With ωB97M-V//ωB97X-D3(BJ), we obtain for the gas-phase dissociative ionization e⁻ + TaCl5(SMe2) → TaCl5⁺ + Me2S + 2 e⁻ (remark: not checked against measurements) an Eth (thermochemical, 0 K) of 11.24 eV.
Calculations on the 180° domain wall on (11-20) in wurtzite SiC (the armchair inversion boundary, at -4% biaxial strain across the polar axis) with HSE06 on r2SCAN+rVV10 geometries (remark: not checked against measurements; small changes of the gap are unreliable) yield a calculated bandgap energy (of a single domain, on the supercell's k-mesh) of 2.59 eV, a calculated bandgap energy (with the walls, on the supercell's k-mesh) of 2.82 eV, a valence band edge relative to the single-domain value of -0.07 eV and a conduction-band edge shift relative to a single domain of 0.17 eV.
Calculations on the reaction N-H* + MoO2Cl2 → N-MoO2Cl* + HCl at a full inhibitor layer of trichloro(propyl)silane (bound by Si(nPr)Cl3 + H* → SiC3H7Cl2* + HCl; 2.6 per nm²), less one molecule per cell, on a-Si3N4 slab terminated by NH2 (4.3 nm⁻²) and NH (4.3 nm⁻²) (1.16 nm² cell) with rev-vdW-DF2//r2SCAN+rVV10 (remark: not checked against measurements; its edge-sharing tetrahedra may be unusually reactive; one patch of a glass that a learned potential made; the slab has a lower form) yield a reaction energy including product desorption, relative to the separated reactants of 0.30 eV.
With rev-vdW-DF2, we obtain for RhCl on CO/Rh(111) at a precoverage of 6.0 CO/nm² (1.01 nm² cell) a net Bader charge of the adsorbate of 0.07 e, a change in surface work function after adsorption of -0.57 eV and a wavenumber of the stiffest harmonic adsorbate mode of 288 cm-1.
With B3LYP-D4/C-PCM, we obtain for the second intermediate in the aqueous cleavage of the B-O bond of B(OH)F-OSi(OH)3 (a cluster model of borosilicate glass) by acid hydrolysis with H3O⁺ (3 further explicit waters, etchant at 1 mol/L, associative path; at this point: adduct) an interatomic distance r(B-O) for the bond to the departing group of 1.598 Å.
Calculations on Ti on C's site in C (Fd-3m) (charge -1, spin 1/2, about D2d symmetry, nucleus: Ti with 12 C at 1.85 to 2.58 Å, part of the defect and with the most spin) with PBEsol on HSE06 geometries yield a Voronoi spin population of the atom of 0.594 electrons.
With optB88-vdW//r2SCAN+rVV10, we obtain for the reaction MoO2Cl2 → MoOCl2* + O* at a full inhibitor layer of butanoic acid (bound by nPrCOOH → C4H7O* + O* + ½ H2; 3.9 per nm²) on clean (110) surface of molybdenum (1.54 nm² cell) (remark: not checked against measurements; the inhibitors move aside, over an unknown barrier) a reaction energy to the adsorbed products, relative to the separated reactants of -2.19 eV.
With ωB97X-D3(BJ), we obtain for gaseous MoO2Cl(OtBu)⁺ (doublet, cation of: (tert-butoxo)chlorodioxomolybdenum) a Hirshfeld spin population on the Cl atom of 0.00 and a tert-butoxo ligand spin population (Hirshfeld analysis) of 0.97.